Computed values

| Formula | Symmetry | Case | expt. | Functional | Remark | Heat of formation [eV atom⁻¹] |
|---|---|---|---|---|---|---|
| γ′-Co<sub>3</sub>Ta | - | - | - | SevenNet-0 (machine-learned potential) | - | -0.24 |
| AsNa<sub>4</sub>PSb<sub>2</sub>Zn<sub>4</sub> | I4mm | - | - | PBEsol | - | -0.32 |
| O<sub>3</sub>Y<sub>2</sub> | R-3c | - | O3Y2 (Ia-3): formation enthalpy -440 kcal/mol (298 K) | PBE | - | -3.54 |
| AgAl<sub>2</sub>Ni | R3m | - | - | PBE | - | -0.08 |
| Hf<sub>4</sub>In<sub>5</sub>Ta<sub>2</sub> | C2/c | - | - | SevenNet-0 (machine-learned potential) | - | -0.05 |
| baddeleyite-type TiO2 | P21/c | - | TiO2 (phase not stated): formation enthalpy -938.7 kJ/mol (298 K) | PBE | doubtful: it includes the strain energy of another functional's geometry | -3.00 |
| C<sub>2</sub>SiZr | R3m | - | - | PBE | doubtful: it includes the strain energy of another functional's geometry | -0.01 |
| BaO<sub>6</sub>Sb<sub>2</sub> | P-31m | - | - | r2SCAN | - | -2.07 |
| layered hexagonal NSc | - | - | NSc (Fm-3m): formation enthalpy -67.5 kcal/mol | PBEsol | - | -1.94 |
| CGe<sub>3</sub> | P3m1 | - | - | PBEsol | - | 0.57 |
| S<sub>5</sub>Ta<sub>2</sub> | C2/m | - | - | vdW-DF-cx | - | -1.14 |
| Al<sub>5</sub>GaP<sub>4</sub>Sb<sub>2</sub> | Cm | - | - | MACE-MPA-0 (machine-learned potential) | - | -0.39 |
| Cd<sub>4</sub>HgSe<sub>8</sub>Zn<sub>3</sub> | Cm | - | - | PBE | - | -0.59 |
| HgMg<sub>3</sub>S<sub>4</sub>Se<sub>2</sub>Zn<sub>2</sub> | Cm | - | - | PET-OMAD-S (machine-learned potential) | - | -0.95 |
| Bi<sub>2</sub>GeTe<sub>4</sub> | R3m | - | Bi2GeTe4 (R-3m): formation enthalpy -149.8 kJ/mol (298 K, EMF) | LDA | - | -0.15 |
| CGeSi | Imm2 | - | - | PET-OMat-S (machine-learned potential) | - | 0.39 |
| NaLi3Ge8N12 | Cm | - | - | PET-OMat-S (machine-learned potential) | - | -0.35 |
| Si<sub>3</sub>VW<sub>3</sub>Zr<sub>2</sub> | Amm2 | - | - | PBEsol | - | -0.46 |
| GaBAl6P8 | P1 | - | - | PET-OMat-S (machine-learned potential) | - | -0.50 |
| rock-salt HfN | Fm-3m | - | formation enthalpy -369.3 kJ/mol (298 K) | r2SCAN | doubtful: it includes the strain energy of another functional's geometry | -1.88 |
| Li<sub>3</sub>O<sub>4</sub>V | Pmn2<sub>1</sub> | - | - | PBEsol | - | -2.43 |
| Ti3ZrS8 | P2/m | - | - | LAK | doubtful: it includes the strain energy of another functional's geometry | -1.52 |
| chalcopyrite InLiTe<sub>2</sub> | - | - | - | LDA | doubtful: it includes the strain energy of another functional's geometry | -0.57 |
| Br<sub>6</sub>CdTi | - | two-dimensional crystal | - | r2SCAN | doubtful: it includes the strain energy of another functional's geometry | -1.35 |
| GeN<sub>2</sub>OSi | Cm | - | - | PBEsol | doubtful: it includes the strain energy of another functional's geometry | -1.13 |
| HfO<sub>8</sub>Si<sub>2</sub>Sn | Immm | - | - | MACE-MPA-0 (machine-learned potential) | - | -2.63 |
| MgTiAgTl | F-43m | - | - | PET-OMat-S (machine-learned potential) | - | 0.06 |
| CrGeTe<sub>2</sub> | P-3m1 | - | - | PBE | - | -0.01 |
| Ba<sub>2</sub>O<sub>2</sub>PbSnSr<sub>4</sub> | P-4m2 | - | - | SevenNet-0+D3(BJ) (machine-learned potential) | - | -1.56 |
| PbSnSSe | R3m | - | - | r2SCAN+rVV10 | - | -0.58 |
| GeSb<sub>2</sub>Se<sub>2</sub>Te<sub>2</sub> | Cm | - | - | r2SCAN+rVV10 | doubtful: it includes the strain energy of another functional's geometry | -0.12 |
| GaInSe<sub>2</sub> | Cm | two-dimensional crystal, layer number N = 1 | - | PBE+D3(BJ) | - | -0.45 |